Calculated properties

- amorphous In-Ga oxide (In:Ga = 1:5), Ga atom (bonded to 4 O; 2.85 Å from the defect) at interstitial H (charge +1; as a hydroxyl; nearest metals Ga at 2.3 Å, Ga at 2.6 Å, Ga at 2.8 Å, Ga at 2.8 Å and Ga at 2.8 Å): r2SCAN (remark: not checked against measurements; a learned potential made the glass; without the cell's charged background, about 0.2 eV higher per unit of positive charge; with the core hole its sign may differ) Ga 1s binding energy shift without final-state effects, relative to the Ga average in the defect-free film 0.32 eV, initial-state gallium 1s core-electron binding energy minus that of the same atom without the defect -0.03 eV
- a-InGaZnO (In:Ga:Zn = 2:1:3), Ga atom (bonded to 4 O; 3.69 Å from the defect) at an O vacancy (charge +2; the missing O was bonded to 2 In and 2 Zn; nearest metals Zn at 2.1 Å, In at 2.3 Å, In at 2.3 Å, Zn at 2.4 Å and Zn at 3.5 Å): r2SCAN (remark: not checked against measurements; a learned potential made the glass; without the cell's charged background, about 0.2 eV higher per unit of positive charge; with the core hole its sign may differ) Ga 1s binding energy shift without final-state effects, relative to the Ga average in the defect-free film 0.24 eV, initial-state gallium 1s core-electron binding energy minus that of the same atom without the defect 0.02 eV
- amorphous In-Ga-O with In:Ga = 1:2, Ga atom (bonded to 4 O; 3.78 Å from the defect) at interstitial H (charge -1; as a hydroxyl; nearest metals Ga at 2.5 Å, Ga at 2.6 Å, In at 2.9 Å, In at 3.1 Å and Ga at 3.3 Å): r2SCAN (remark: not checked against measurements; a learned potential made the glass; it may ionize in a larger cell; metals trap two of the electrons, and in HSE06 such forms are almost never as stable as charge +1; without the cell's charged background, about 0.2 eV higher per unit of positive charge; with the core hole its sign may differ) Ga 1s binding energy shift without final-state effects, relative to the Ga average in the defect-free film -0.06 eV, initial-state gallium 1s core-electron binding energy minus that of the same atom without the defect 0.13 eV
- amorphous Ga-Zn-O with Ga:Zn = 1:2, Ga atom (bonded to 4 O; 3.63 Å from the defect) at an O vacancy (charge 0; the missing O was bonded to 1 Ga and 3 Zn; nearest metals Ga at 1.4 Å, Zn at 2.0 Å, Zn at 2.4 Å, Zn at 2.5 Å and Ga at 3.4 Å): r2SCAN (remark: not checked against measurements; a learned potential made the glass; includes a lasting rearrangement of the glass; with the core hole its sign may differ) Ga 1s binding energy shift without final-state effects, relative to the Ga average in the defect-free film 0.09 eV, initial-state gallium 1s core-electron binding energy minus that of the same atom without the defect -0.16 eV
- a-InGaZnO (In:Ga:Zn = 1:4:1), Ga atom (bonded to 6 O; 2.85 Å from the defect) at interstitial H (charge +1; as a hydroxyl; nearest metals Zn at 2.5 Å, Ga at 2.6 Å, In at 2.6 Å, Ga at 2.8 Å and Ga at 2.8 Å): r2SCAN (remark: not checked against measurements; a learned potential made the glass; includes a lasting rearrangement of the glass; without the cell's charged background, about 0.2 eV higher per unit of positive charge; with the core hole its sign may differ) Ga 1s binding energy shift without final-state effects, relative to the Ga average in the defect-free film 0.37 eV, initial-state gallium 1s core-electron binding energy minus that of the same atom without the defect 0.03 eV
- a-InGaZnO (In:Ga:Zn = 1:3:6), Ga atom (bonded to 4 O; 2.93 Å from the defect) at interstitial H (charge -1; as H on metal; nearest metals Ga at 1.6 Å, Ga at 2.0 Å, Ga at 2.9 Å, In at 3.0 Å and Zn at 3.3 Å): r2SCAN (remark: not checked against measurements; a learned potential made the glass; usually not the lowest form at this charge; without the cell's charged background, about 0.2 eV higher per unit of positive charge; with the core hole its sign may differ) Ga 1s binding energy shift without final-state effects, relative to the Ga average in the defect-free film 0.09 eV, initial-state gallium 1s core-electron binding energy minus that of the same atom without the defect -0.02 eV
- amorphous Ga-Zn-O with Ga:Zn = 5:1, Ga atom (bonded to 4 O; 2.52 Å from the defect) at an O vacancy holding two H (charge 0; as two H on metals; the missing O was bonded to 3 Ga; nearest metals Ga at 1.7 Å, Ga at 1.9 Å, Ga at 2.3 Å, Ga at 3.3 Å and Ga at 3.4 Å): r2SCAN (remark: not checked against measurements; a learned potential made the glass; with the core hole its sign may differ) Ga 1s binding energy shift without final-state effects, relative to the Ga average in the defect-free film 0.41 eV, initial-state gallium 1s core-electron binding energy minus that of the same atom without the defect 0.02 eV
- a-InGaZnO (In:Ga:Zn = 3:2:1), Ga atom (bonded to 4 O; to 5 O without the defect; 3.87 Å from the defect) at an O vacancy with one H 6.8 Å away (charge +1; as H on metal; the missing O was bonded to 2 In, 1 Ga and 1 Zn; the metals nearest to the vacant site are Zn at 1.9 Å, In at 1.9 Å, Ga at 2.3 Å, In at 2.5 Å and In at 3.4 Å): r2SCAN (remark: not checked against measurements; a learned potential made the glass; includes a lasting rearrangement of the glass; without the cell's charged background, about 0.2 eV higher per unit of positive charge; with the core hole its sign may differ) Ga 1s binding energy shift without final-state effects, relative to the Ga average in the defect-free film -0.07 eV, initial-state gallium 1s core-electron binding energy minus that of the same atom without the defect 0.11 eV
- amorphous Ga-Zn oxide (Ga:Zn = 2:1), Ga atom (bonded to 4 O; 3.16 Å from the defect) at interstitial H (charge -1; as H on metal; nearest metals Zn at 1.7 Å, Ga at 1.7 Å, Ga at 3.2 Å, Ga at 3.3 Å and Ga at 3.4 Å): r2SCAN (remark: not checked against measurements; a learned potential made the glass; usually not the lowest form at this charge; includes a lasting rearrangement of the glass; without the cell's charged background, about 0.2 eV higher per unit of positive charge; with the core hole its sign may differ) Ga 1s binding energy shift without final-state effects, relative to the Ga average in the defect-free film -0.15 eV, initial-state gallium 1s core-electron binding energy minus that of the same atom without the defect -0.48 eV
- amorphous InGaZnO4, Ga atom (bonded to 4 O; 3.54 Å from the defect) at an O vacancy (charge +2; the missing O was bonded to 1 In, 1 Ga and 2 Zn; nearest metals Zn at 2.2 Å, Zn at 2.4 Å, Ga at 2.5 Å, In at 2.6 Å and Ga at 3.5 Å): r2SCAN (remark: not checked against measurements; a learned potential made the glass; without the cell's charged background, about 0.2 eV higher per unit of positive charge; with the core hole its sign may differ) Ga 1s binding energy shift without final-state effects, relative to the Ga average in the defect-free film -0.06 eV, initial-state gallium 1s core-electron binding energy minus that of the same atom without the defect 0.06 eV
- a-InGaZnO (In:Ga:Zn = 2:3:1), Ga atom (bonded to 5 O; 3.91 Å from the defect) at interstitial H (charge -1; as H on metal; nearest metals In at 1.8 Å, Ga at 1.9 Å, In at 2.5 Å, Zn at 2.6 Å and In at 3.2 Å): r2SCAN (remark: not checked against measurements; a learned potential made the glass; usually not the lowest form at this charge; without the cell's charged background, about 0.2 eV higher per unit of positive charge; with the core hole its sign may differ) Ga 1s binding energy shift without final-state effects, relative to the Ga average in the defect-free film -0.27 eV, initial-state gallium 1s core-electron binding energy minus that of the same atom without the defect -0.39 eV
- a-InGaZnO (In:Ga:Zn = 1:2:1), Ga atom (bonded to 4 O; 3.40 Å from the defect) at an O vacancy (charge +2; the missing O was bonded to 1 In and 3 Ga; nearest metals In at 2.0 Å, Ga at 2.3 Å, Ga at 2.3 Å, Ga at 2.6 Å and Ga at 3.4 Å): r2SCAN (remark: not checked against measurements; a learned potential made the glass; includes a lasting rearrangement of the glass; without the cell's charged background, about 0.2 eV higher per unit of positive charge; with the core hole its sign may differ) Ga 1s binding energy shift without final-state effects, relative to the Ga average in the defect-free film 0.06 eV, initial-state gallium 1s core-electron binding energy minus that of the same atom without the defect -0.16 eV